Simulation summary

## Ni7Co [R-3m], on the lattice of Fe7Co
PBEsol results
magnetic moment: 0.72 μB per atom

## VRuCoAl [P4mm]
r2SCAN results
magnetic moment: 0.29 μB per atom

## GdOCl [P4/nmm], +3% uniaxial strain along [001]
B3LYP results
magnetic moment: 2.33 μB per atom

## Ir12Co2Ni [I4/m], -0.8% biaxial strain in the (001) plane
rMS-RPBEl results
magnetic moment: 0.31 μB per atom

## TiMn2Te6 [P-3m1]
rev-vdW-DF2 results
magnetic moment: 0.59 μB per atom

## SrB2MnO6 [R-3], spins parallel
vdW-DF2 results
magnetic moment: 0.30 μB per atom

## Ba2EuSb2 [P-3m1]
HSE12 results
magnetic moment: 1.40 μB per atom

## AgFe2SbTe4 [Fmm2]
r2SCAN+rVV10 results
remark: not the ground state
magnetic moment: 0.91 μB per atom

## ZrV3S5Te3 [P3m1], on the lattice of ZrMo3S5Te3
SCAN+rVV10 results
magnetic moment: 0.31 μB per atom

## HgPbMn2Te4 [C2/m], on the lattice of HgPbZn2Te4
LDA results
magnetic moment: 1.09 μB per atom

## NiCo2Ir2ZnGa2 [P4mm]
r2SCAN results
magnetic moment: 0.37 μB per atom

## CaFeAs2O6 [R3]
HSE06 results
magnetic moment: 0.40 μB per atom

## MnFe2Co2 [Fmm2], +3.38% shear strain between [010] and [001]
PBEsol results
magnetic moment: 1.94 μB per atom

## MnCu4S5 [I-4], -2% biaxial strain in the (001) plane
BEEF-vdW results
remark: doubtful: the smearing may have much effect on the result
magnetic moment: 0.11 μB per atom

## VFeCoGa [F-43m]
MS1 results
magnetic moment: 0.25 μB per atom

## Ti2ZrMoS8 [P2/m], -0.75% uniaxial strain along [100]
r2SCAN+rVV10 results
magnetic moment: 0.15 μB per atom

## Fe4Ni3 [I4/mmm]
r2SCAN results
magnetic moment: 1.88 μB per atom

## VHf2SSe5 [Cm], on the lattice of VPt2SSe5
HSE06+D3(BJ) results
magnetic moment: 0.13 μB per atom

## TiCo4Cu [F-43m]
PBEsol results
remark: doubtful
magnetic moment: 0.64 μB per atom

## MnCu4Hg5 [P4/mmm], +2.4% biaxial strain in the (001) plane
OFR2 results
magnetic moment: 0.40 μB per atom

## D03 Fe3Si
HSEsol results
magnetic moment: 2.00 μB per atom
measured: saturation moment per atom = 1.21 μB (D0_3 (AlFe3 type), 6.5 K)

## Fe2Co3In [C2/m]
PBEsol results
magnetic moment: 1.61 μB per atom

## cubic CaVO3, on the lattice of SrVO3
SCAN results
remark: doubtful
magnetic moment: 0.20 μB per atom

## Co3Al2Se6 [R3]
r2SCAN results
magnetic moment: 0.82 μB per atom